According to r2SCAN with HSE06 band edges, Rh substituting for Si in zincblende silicon carbide (at the allowed chemical potentials that minimize its formation energy) (remark: further charges may be stable) has a formation energy with the Fermi level at midgap of 4.22 eV.
According to r2SCAN, a (01-12)-oriented surface of Fe17Y2C3 in R-3m (terminated by 3 Fe over 2 Fe and, on the other side, terminated by Fe3C over 3 Fe) has an averaged surface energy E_surf of 2.33 J m⁻² and an average isotropic surface stress (positive = tensile) of 0.9 N/m.
According to HSE06, Ti on Hf's site in Hf3TiO8 in I-42m (site 4d at 0 0.5 0.25) has a transition level ε(+3/+2) measured from the VBM of 0.70 eV, a transition level ε(+3/+2) measured down from the CBM of 4.46 eV, a transition level ε(+2/0) measured from the VBM of 0.97 eV, a transition level ε(+2/0) measured down from the CBM of 4.18 eV, a transition level ε(0/-1) measured from the VBM of 3.89 eV and a transition level ε(0/-1) measured down from the CBM of 1.27 eV.
According to r2SCAN, a (110)-oriented surface of Al16Ir7Sc6 in Fm-3m (terminated by a half layer of Al over 2 Sc) has an electron work function of 4.12 eV.
According to r2SCAN+rVV10, a (110)-oriented surface of CsSbS2 in P2_1/c (terminated by Cs over S) has a tensile surface stress τ averaged over in-plane directions of 0.1 N/m.
According to HSE06, a (102)-oriented surface of Hg2CuBS4 in I-4 (terminated by S over CuHg2BS, from the bulk band edges) has an ionization potential (IP) of 5.97 eV.
According to r2SCAN, titanium aluminum carbide 312 MAX phase has an E_f of -0.88 eV atom⁻¹.
According to r2SCAN with HSE06 band edges, Ti on Cu's site in Rb2Cu2TiS4 in P42/mcm (in the growth that favours it most) has a formation energy (charge +3, Fermi level at VBM) of 0.02 eV, a formation energy (charge +2, Fermi level at VBM) of -0.31 eV, a formation energy (charge +1, Fermi level at VBM) of -0.13 eV, a formation energy (charge 0, Fermi level at VBM) of 1.48 eV and a formation energy (charge -1, Fermi level at VBM) of 4.10 eV.
According to r2SCAN with HSE06 band edges, interstitial H in CaMg3GeN4 in Cm (in equilibrium with the phases into which the crystal would decompose) (remark: further charges may be stable) has a formation energy (charge +1, Fermi level at VBM) of -0.36 eV and a formation energy (charge -1, Fermi level at VBM) of 3.71 eV.
At the r2SCAN with HSE06 band edges level, Mg on Tm's site in TmAcWO6 in P312 shows a no-phonon line energy for electron trapping by the defect in charge state 0 of 3.44 eV, an E_rel (e⁻ capture at q = 0) of 1.64 eV, an average phonon energy ⟨ħω⟩ for electron trapping at a defect of charge 0 of 42 meV, a HR factor S, lower limit (e⁻ capture, charge state 0) of 38.9, a classical barrier for nonradiative electron capture in the 0 charge state of 0.50 eV and a photoluminescence peak energy for radiative recombination of a conduction-band electron with the defect in charge state 0 of 1.80 eV.
According to r2SCAN, MgTiN2 in R-3m has a calculated E_g of 0.64 eV.
At the r2SCAN level, a (110)-oriented surface of Cr4ZnCuSe8 in F-43m (terminated by a half layer of Se over a half layer of Cr, a half layer of Se and CuZnCr2Se4) shows a magnetization integrated within the sphere around each topmost Cr atom of 2.80 Bohr magnetons.
According to HSE06, a (10-10)-oriented surface of Ir2SrP2 in P3_221 (terminated by P over Sr, from the bulk band edges) has an ionization potential (IP) of 3.40 eV.
At the HSE06 level, Al substituting for Mg in CdMgTeSe in R3m (remark: further charges may be stable) shows a transition level ε(+1/0) measured from the VBM of 1.80 eV and a transition level ε(+1/0) measured down from the CBM of 0.03 eV.
According to r2SCAN, the As–Zn exchange defect in alpha-Zn2BaAs2 (charge: 0) has a close anti-site pair energy of 3.19 eV.
According to r2SCAN, a random solid solution of Y5Si1.5In1.5 in P6_3/mcm has an average volume per atom of 27.1 Å³/atom.